formula, symmetry, functional, interband ε_2 at 3 eV, interband ε_2 at 5 eV
Sc2Ru2Si2C, C2/m, DFT-r2SCAN, 14, 9.1